DFT results

CaHf4N6 (space group Cmcm)
functional: r2SCAN meta-GGA
valence-band separation E_v1 − E_v2: 0.00 eV

Tl₃KF₆ (space group P2₁/c, no. 14)
functional: r2SCAN meta-GGA
valence-band separation E_v1 − E_v2: 0.00 eV

DyTb₂Tl₃Te₆ (space group C2/m, no. 12)
functional: r2SCAN+rVV10
valence-band separation E_v1 − E_v2: 0.91 eV

BaAg2SiSeS3 (space group P1)
functional: r2SCAN meta-GGA
valence-band separation E_v1 − E_v2: 1.38 eV

Tl₂Cs₂Se₃ (space group C2/m, no. 12)
functional: r2SCAN+rVV10
valence-band separation E_v1 − E_v2: 0.74 eV

Lu₂BaTe₄ (space group Pnma, no. 62)
functional: r2SCAN+rVV10
valence-band separation E_v1 − E_v2: 0.12 eV

CsSrSmCl6 (space group P-31c)
functional: r2SCAN+rVV10
valence-band separation E_v1 − E_v2: 0.00 eV

anti-bixbyite Mg₃Sb₂
functional: r2SCAN+rVV10
valence-band separation E_v1 − E_v2: 0.00 eV

NbLiO₃ (space group C2/c, no. 15)
functional: r2SCAN meta-GGA
valence-band separation E_v1 − E_v2: 0.05 eV

IrLaF₆ (space group Fm3̄m, no. 225)
functional: r2SCAN meta-GGA
valence-band separation E_v1 − E_v2: 0.00 eV

PdRuHf₂Sb₂ (space group I4̄2d, no. 122)
functional: r2SCAN meta-GGA
valence-band separation E_v1 − E_v2: 0.00 eV

Ag₂YIO₆ (space group R3̄, no. 148)
functional: r2SCAN meta-GGA
valence-band separation E_v1 − E_v2: 0.00 eV

ordered Rb₁.₅K₀.₅BeF₄ (space group P3̄m1, no. 164)
functional: r2SCAN meta-GGA
valence-band separation E_v1 − E_v2: 0.00 eV

CdBeTe2 (space group Pmn21)
functional: r2SCAN+rVV10
valence-band separation E_v1 − E_v2: 0.22 eV

TlHP₂O₇ (space group P2₁/c, no. 14)
functional: r2SCAN meta-GGA
valence-band separation E_v1 − E_v2: 0.00 eV

hexagonal LiZnSb (space group P63mc)
functional: r2SCAN meta-GGA
valence-band separation E_v1 − E_v2: 0.02 eV

LaTlTeSe (space group R3m, no. 160)
functional: r2SCAN+rVV10
valence-band separation E_v1 − E_v2: 0.73 eV

beta-K2SO4-type Cs2SeO4 (space group Pnma)
functional: r2SCAN meta-GGA
valence-band separation E_v1 − E_v2: 0.00 eV

SrCaLaSbO6 (space group Pc)
functional: r2SCAN meta-GGA
valence-band separation E_v1 − E_v2: 0.00 eV

La11Y5O24 (space group C2)
functional: r2SCAN meta-GGA
valence-band separation E_v1 − E_v2: 0.07 eV

TiAg₃KS₄ (space group P4̄3m, no. 215)
functional: r2SCAN+rVV10
valence-band separation E_v1 − E_v2: 0.00 eV

LiAcNI (space group R3m)
functional: r2SCAN+rVV10
valence-band separation E_v1 − E_v2: 0.08 eV

Na5ReN4 (space group Pmmn)
functional: r2SCAN meta-GGA
valence-band separation E_v1 − E_v2: 0.02 eV

HfF4·3H2O (space group P21/c)
functional: r2SCAN+rVV10
valence-band separation E_v1 − E_v2: 0.00 eV

NaRbCsF₃ (space group P2₁/m, no. 11)
functional: r2SCAN meta-GGA
valence-band separation E_v1 − E_v2: 0.00 eV

PdS₂Cl₆ (space group P1̄, no. 2)
functional: r2SCAN+rVV10
valence-band separation E_v1 − E_v2: 0.35 eV

Rb₂SrSe₂O₆ (space group R3̄m, no. 166)
functional: r2SCAN meta-GGA
valence-band separation E_v1 − E_v2: 0.22 eV

PdKCsF₆ (space group P3m1, no. 156)
functional: r2SCAN meta-GGA
valence-band separation E_v1 − E_v2: 0.00 eV

gallosilicate sodalite Ga₃Na₄Si₃O₁₂Cl
functional: r2SCAN meta-GGA
valence-band separation E_v1 − E_v2: 0.00 eV

Bi₃TlO₄I₂ (space group Amm2, no. 38)
functional: r2SCAN meta-GGA
valence-band separation E_v1 − E_v2: 0.15 eV

PtCs₂I₂Cl₄ (space group I4/mmm, no. 139)
functional: r2SCAN+rVV10
valence-band separation E_v1 − E_v2: 0.22 eV

ErBi2O4Cl (space group P4/mmm)
functional: r2SCAN meta-GGA
valence-band separation E_v1 − E_v2: 0.66 eV